| formula | space group | theory | result |
|---|---|---|---|
| Pr3Tl | Pm-3m | DFT (r2SCAN) | formation enthalpy -0.29 eV atom⁻¹ |
| Ac2TiP2N6 | R-3m | DFT (r2SCAN) | electron effective mass mn* (density of states) 1.4 m_e; electron effective density of states (Nc) at 300 K 4.3e+19 cm^-3; energy offset of the second conduction band from the first 0.07 eV; hole effective mass 0.68 m_e; hole density-of-states effective mass 0.75 m_e; 300 K effective density of valence-band states NV 1.6e+19 cm^-3 |
| Sr2PdPtZn | Imm2 | DFT (r2SCAN) | imaginary part of the dielectric constant due to interband transitions at 0.5 eV 23; imaginary part of the dielectric constant due to interband transitions at 0.75 eV 26; imaginary part of the dielectric constant due to interband transitions at 1 eV 24; imaginary part of the dielectric constant due to interband transitions at 1.25 eV 17; imaginary part of the dielectric constant due to interband transitions at 1.5 eV 14; imaginary part of the dielectric constant due to interband transitions at 2 eV 9.2 |
| Li2Hf(OH)6 | R-3 | r2SCAN+rVV10 | nearest-neighbour O–H distance 0.96 Å; nearest-neighbour Li–O distance 2.04 Å; nearest-neighbour Hf–O distance 2.06 Å |
| W5Ge3 | I4/mcm | DFT (r2SCAN) | intraband plasma frequency 3.28 eV; RMS Fermi velocity 3.50 ×10⁵ m/s; interconnect figure of merit ρλ 17.2 ×10⁻¹⁶ Ω m²; minimum plasma frequency 3.19 eV; maximum plasma energy ħω_p 3.32 eV; ρ × λ (best axis) 16.9 ×10⁻¹⁶ Ω m² |
| Y2Pd9Sb | P4/mmm | DFT (r2SCAN) | abs. cross section per particle volume (small sphere in water, 400–700 nm) 12 μm²/μm³; abs. cross section per particle volume (small sphere in water, 700–1350 nm) 5.1 μm²/μm³ |
| K2OsO3 | P63/m | DFT (r2SCAN) | cohesive energy including spin-orbit coupling 4.43 eV atom⁻¹ |
| Rb3Ce2MgS6 | C2/m | r2SCAN+rVV10 | net magnetization 0.036 T; spin polarization at the Fermi level 100 % |
| Ta2NbPt3 | Pmma | DFT (r2SCAN) | imaginary part of the dielectric constant due to interband transitions at 0.5 eV 77; imaginary part of the dielectric constant due to interband transitions at 0.75 eV 56; imaginary part of the dielectric constant due to interband transitions at 1 eV 43; imaginary part of the dielectric constant due to interband transitions at 1.25 eV 42; imaginary part of the dielectric constant due to interband transitions at 1.5 eV 36; imaginary part of the dielectric constant due to interband transitions at 2 eV 30 |
| La6RuTe5 | C2/m | hybrid DFT (HSE06) | maximum absolute site-projected moment within Ru spheres 0.28 μ_B; maximum absolute site-projected moment within La spheres 0.15 μ_B |
| CsCu3O2 | P-3m1 | DFT (r2SCAN) | magnitude of e²qQ/h at the Cu site 39.0 MHz; Cu NQR frequency ν_NQR (highest line) 19.5 MHz; electric field gradient (EFG) Vzz at oxygen nuclei 0.86 ×10²¹ V/m²; quadrupole asymmetry parameter for oxygen 0.00; magnitude of e²qQ/h at the O site 0.532 MHz; O NQR frequency ν_NQR (highest line) 0.160 MHz |
| BaMgSnSb2 | Cmc21 | r2SCAN+rVV10 | Sb 5s-band center vs. EF (occupied states) -9.36 eV; number of 5p electrons per antimony atom in filled states 4.3; Sb 5p-band center vs. EF (occupied states) -2.51 eV |
| Sc2MgCu2 | P4/mbm | DFT (r2SCAN) | first-neighbor distance r(Cu–Cu) 2.64 Å; nearest-neighbour Sc–Cu distance 2.73 Å; nearest-neighbour Mg–Cu distance 2.91 Å |
| Pd17In4Se4 | I4/m | DFT (r2SCAN) | C16 4.7 GPa |
| BiCm3O7 | Cmcm | DFT (r2SCAN) | number of electrons in occupied 5f states per curium atom 7.1; centre of the filled Cm 5f band with respect to the valence band maximum -1.24 eV; number of 2p electrons per oxygen atom in filled states 4.9; centre of gravity of the occupied O 2p states with respect to the top of the valence band -3.07 eV |
| AgI | F-43m | r2SCAN+rVV10 | Bader partial charge averaged over Ag sites 0.33 e; Bader partial charge averaged over I sites -0.33 e |
| CaFeAs2O7 | P21/c | r2SCAN+U | number of 3d electrons per iron atom in filled states 6.2; centre of gravity of the occupied Fe 3d states with respect to the top of the valence band -3.18 eV; number of 4s electrons per arsenic atom in filled states 0.5; centre of gravity of the occupied As 4s states with respect to the top of the valence band -10.40 eV; number of 4p electrons per arsenic atom in filled states 1.2; centre of gravity of the occupied As 4p states with respect to the top of the valence band -6.49 eV |
| Ir2ZrGa | I4/mmm | DFT (r2SCAN) | Bader volume averaged over Ir sites 19.9 Å3; Bader volume averaged over Zr sites 11.5 Å3; Bader volume averaged over Ga sites 12.0 Å3 |
| Rb2NaIrCl6 | P-3m1 | r2SCAN+rVV10 | computed band gap 2.30 eV |
| Ba4Nb4O11 | P4/mmm | DFT (r2SCAN) | imaginary part of the dielectric constant due to interband transitions at 3 eV 1.8; imaginary part of the dielectric constant due to interband transitions at 5 eV 2.9 |
| MgPdAuZn | Pmmm | DFT (r2SCAN) | volume 15.5 Å³/atom |
| TiMn12 | P-4m2 | DFT (r2SCAN) | Bader volume averaged over Ti sites 13.6 Å3; Bader volume averaged over Mn sites 15.0 Å3 |
| Li2ScAsSe4 | P2/m | DFT (r2SCAN) | formation enthalpy -1.20 eV atom⁻¹ |
| Y3ScGa12 | P4/mmm | DFT (r2SCAN) | formation enthalpy -0.53 eV atom⁻¹ |
| Ti3Zn2N | P4132 | DFT (r2SCAN) | formation enthalpy -0.84 eV atom⁻¹ |
| ThU4O10 | C2 | r2SCAN+U | E_above_hull 6 meV per atom; density 10.68 g/cm^3 |
| AcNbO4 | I41/a | DFT (r2SCAN) | computed volume deformation potential of the minimum direct band gap -1.06 eV; bulk modulus 109 GPa |
| NbO2F | Cc | DFT (r2SCAN) | Bader volume averaged over Nb sites 9.2 Å3; Bader volume averaged over O sites 16.3 Å3; Bader volume averaged over F sites 15.1 Å3 |
| NiAgZn6 | P4/mmm | DFT (r2SCAN) | resistivity × MFP, worst axis 13.0 ×10⁻¹⁶ Ω m² |
| Pu2N2Te | I4/mmm | DFT (r2SCAN) | intraband plasma frequency 0.90 eV; RMS Fermi velocity 1.36 ×10⁵ m/s; interconnect figure of merit ρλ 101 ×10⁻¹⁶ Ω m²; minimum plasma frequency 0.68 eV; maximum plasma energy ħω_p 1.00 eV; ρ × λ (best axis) 90.0 ×10⁻¹⁶ Ω m² |
| Cr3Nb6O11 | P-3m1 | r2SCAN+U | net magnetization 0.22 T; spin polarization at the Fermi level 49 % |
| Ca4Cr7Al51 | P-3m1 | DFT (r2SCAN) | Ca 3d projected DOS at the Fermi level (states/eV per Ca atom) 0.32; Cr 3d projected DOS at the Fermi level (states/eV per Cr atom) 0.84; Al 3p projected DOS at the Fermi level (states/eV per Al atom) 0.19 |